DFT results

Compound & Space group & System & Method & Atomic volume [Å³ per atom] \\
\hline
ordered Ge1.5Si1.5N4 & C2 & +1.2% biaxial strain in the (010) plane & PET-OMat-S (machine-learned potential) & 10.8 \\